According to PBE, a sheet of VCl3 (-1.2% biaxial strain in its plane) has a WF of 5.8 eV.
According to PBE+rVV10L, a sheet of niobium tungsten selenide (NbWSe4) has a WF of 5.4 eV.
According to PBEsol, a sheet of Ga2SSeTe (remark: doubtful) has a WF of 5.5 eV.
According to LDA, a sheet of hafnium vanadium sulfide (HfVS4) has a WF of 6.0 eV.
According to LDA, a sheet of vanadium disulfide (VS2) (remark: doubtful) has a WF of 6.2 eV.
According to PBE, a sheet of MgP2TiS6 (remark: not the ground state; doubtful) has a WF of 4.4 eV.
At the PBEsol level, a sheet of copper lead oxide (CuPbO2) (remark: doubtful) shows a WF of 5.3 eV.
At the PBE level, a sheet of WMo3SeTe7 (remark: doubtful) shows a WF of 3.7 eV.